Simulation summary

In1 Lu1 Mg1 Sc1 (F-43m) | DFT-HSE06 | formation energy from the elements: -0.33 eV/atom
B1 AlN, (110) plane strained biaxially by -3% | GW (G0W0 from LDA) | computed bandgap: 5.69 eV; vs lab value: unstrained AlN (wurtzite, P63mc): band gap 6.23 eV (direct)
Ag1 Au1 In2 Zr8 (C2/m), (001) plane strained biaxially by +3% | HISS+SOC | volume per atom: 21.7 A^3/atom
Y3CuPd2In3 (P-6) | TM | computed bandgap: 0.00 eV
Sc2S2Se (Immm), +1% uniaxial strain along [001] | DFT-r2SCAN | elastic strain energy: 0.421 meV atom⁻¹ | uniaxial stress σ (positive in tension): 0.697 GPa
K1 Rb1 Te1 (F-43m) | WC | formation energy from the elements: -1.10 eV/atom
stannite Cu2MnSnSe4 (I-42m), (001) plane strained biaxially by +2% | DFT-HSE06 | magnetic moment: 0.62 μ_B/atom
Cu5Ga (Cmmm) | DFT-PBEsol | density of states within about 0.2 eV of the Fermi energy: 0.319 states/eV per atom